Calculated properties

With DD-PBE0 on HSE06 geometries, we obtain for a complex of a Si antisite on the C site and F in an interstitial position in 4H-SiC [P6_3mc] (4H polytype, charge 0, spin 1/2, on the hexagonal site of C, about Cs symmetry, nucleus: Si with 3 C at 1.87 to 1.88 Å and 1 Si at 2.18 Å, 2.18 Å from the atom with the most spin, mean of 2 alike) (remark: this charge is never the stable one) a spin density integrated over the atom's Voronoi cell of 0.018 electrons. Calculations on a complex of a La dopant on a Hf site and a Mg dopant on a Hf site in ferroelectric orthorhombic HfO2 (charge 0, spin 1/2, about C1 symmetry, nucleus: La with 8 O at 2.19 to 2.99 Å, part of the defect, 4.04 Å from the atom with the most spin) with PBEsol on HSE06 geometries (remark: the electron may be partly the host's own) yield a spin density integrated over the atom's Voronoi cell of 0.001 electrons.